First-principles data

| Crystal | Space group | Case | Functional | Remark | Highest Γ-point phonon frequency [cm⁻¹] |
|---|---|---|---|---|---|
| barium titanium sulfide (Ba3Ti2S7) | I4/mmm, #139 | pressurized to 0.5 GPa | PBEsol | without LO-TO splitting | 335 |